DFT results

Task: estimate the rev-vdW-DF2//r2SCAN+rVV10 result for the reaction [CHO2]* + Hf(NMe2)4 → NMe2* + [CHO2]Hf(NMe2)3* (Hf(NMe2)4 = tetrakis(dimethylamido)hafnium) at a full inhibitor layer of HCOOH (bound by HCOOH + OH* → CHO2* + H2O; 6.7 per nm²), less one molecule per cell, on a-HfO2 with an OH site density of 6.7 sites/nm² (surface cell area 1.19 nm²) (remark: not checked against measurements; from a constrained structure, not a true saddle; one patch of a glass that a learned potential made).
Answer: apparent activation energy relative to the separated reactants -0.89 eV

Q: What does r2SCAN+rVV10 give for the reaction SiH2(NEt2)2 → SiH2(NEt2)* + NEt2* (SiH2(NEt2)2 = bis(diethylamino)silane) at a full inhibitor layer of butanethiol (bound by BuSH → C4H9S* + ½ H2; 6.1 per nm²), less one molecule per cell, on bare W(110) surface (surface cell area 1.48 nm²) (remark: not checked against measurements; the inhibitors move aside, over an unknown barrier; the reference layer relaxed to a lower form; the top may be a constrained point on the way into the layer)?
A: The apparent activation energy relative to the separated reactants is 2.71 eV and the ΔETS, inhibited minus uninhibited surface, each at its best site is 6.37 eV.

Task: estimate the r2SCAN+rVV10 result for the reaction Ru(tmm)(CO)3 → Ru(CO)3* + tmm* (Ru(tmm)(CO)3 = tricarbonyl(trimethylenemethane)ruthenium) at a full inhibitor layer of (dimethylamino)trimethylsilane (bound by SiMe3(NMe2) → SiC5H14N* + ½ H2; 1.9 per nm²), less one molecule per cell, on bare Cu(110) (1.08 nm² cell) (remark: not checked against measurements; from a constrained structure, not a true saddle).
Answer: apparent activation energy relative to the separated reactants -1.35 eV, transition-state energy relative to the adsorbed state 0.84 eV and ΔETS, inhibited minus uninhibited surface, each at its best site 1.16 eV

Q: What does r2SCAN+rVV10 give for the reaction [C7H5O2]* + MoO2Cl2 → Cl* + [C7H5O2]MoO2Cl at a full inhibitor layer of benzoic acid (bound by PhCOOH + OH* → C7H5O2* + H2O; 3.4 per nm²), less one molecule per cell, on a-SiO2 with an OH site density of 4.1 sites/nm² (surface cell area 1.45 nm²) (remark: not checked against measurements; a higher saddle may lie on the way; from a constrained structure, not a true saddle; one patch of a glass that a learned potential made; the slab has a lower form)?
A: The apparent activation energy relative to the separated reactants is 0.31 eV and the transition-state energy relative to the adsorbed state is 1.26 eV.

Task: estimate the r2SCAN+rVV10 result for the reaction [C3H7O]* + MoCl5 → Cl* + [C3H7O]MoCl4 at a full inhibitor layer of isopropanol (bound by iPrOH → C3H7O* + ½ H2; 5.0 per nm²) on clean (100)-oriented TiN surface (surface cell area 1.78 nm²) (remark: not checked against measurements; from a constrained structure, not a true saddle).
Answer: apparent activation energy relative to the separated reactants 0.47 eV

Q: What does optB88-vdW//r2SCAN+rVV10 give for the reaction NiCp2 → C10H9Ni* + H* (by C-H scission; NiCp2 = bis(cyclopentadienyl)nickel) at a full inhibitor layer of aniline (bound by aniline → C6H6N* + ½ H2; 1.9 per nm²) on bare Ru(0001) (1.57 nm² cell) (remark: not checked against measurements; the top may be a constrained point on the way into the layer)?
A: The apparent activation energy relative to the separated reactants is -0.63 eV and the ΔETS, inhibited minus uninhibited surface, each at its best site is 2.60 eV.